Within rev-vdW-DF2, CH<sub>3</sub>C(C)CH<sub>2</sub>* on Al-terminated Al<sub>3</sub>Ta(110) is found to have a net Bader charge on the adsorbate of -2.18 e, a work function change on adsorption (one adsorbate per 1.4 nm²) of -0.07 eV and a highest harmonic wavenumber of the adsorbate of 3013 cm-1. Ni<sub>2</sub>B (I4/mcm, No. 140) was studied in r2SCAN+rVV10//rev-vdW-DF2 (remark: not checked against measurements), where its energy of formation equals -0.29 eV per atom. In the lab, it shows a formation enthalpy of -63.8 kJ/mol (tetragonal, 298 K). Cl interstitial in amorphous Ga-Zn-O (Ga:Zn = 2:1) (at a site where it is a chloride anion at net charge -1, Cl bound to neighboring Zn at 2.29 Å and Ga at 2.42 Å, electron chemical potential at the CBM, μ_Cl = ½μ(Cl<sub>2</sub>)) was studied in DD-PBE0 (remark: a learned potential made the glass; not checked against measurements; one site in one model), where its formation energy (charge -1) equals -1.71 eV. Within CCSD(T)//ωB97X-D3(BJ), the dissociative (e,2e) reaction of gas-phase ZrF<sub>3</sub>(NH<sub>2</sub>) leading to neutral ZrF<sub>2</sub>(NH<sub>2</sub>) and the F⁺ ion (remark: not checked against measurements) is found to have a thermochemical threshold energy at 0 K of 24.02 eV.